Computed values

When Ir(C2H4)2(2,4-pentanedionate) adsorbed on Ir(111) with a precoverage of 5.6 CO per nm² (1.61 nm² cell, acac: acetylacetonate) is calculated with RPBE//rev-vdW-DF2 (remark: the same calculation in rev-vdW-DF2 missed its lab check on clean surfaces; it may split as it lands; it binds differently on the clean surface), the change in E_ads with respect to the pristine surface (positive = less strongly bound) is 1.97 eV.
When Ni(dmap)2 adsorbed on Ni/Si-terminated NiSi(111) precovered with 2.6 Si per nm² (1.54 nm² cell, dmap: 1-dimethylamino-2-propoxide) is calculated with RPBE//rev-vdW-DF2 (remark: the same calculation in rev-vdW-DF2 missed its lab check on clean surfaces; an adsorbed state may be short-lived; the clean surface was searched harder than the layer; it binds differently on the clean surface), the change in E_ads with respect to the pristine surface (positive = less strongly bound) is 2.42 eV.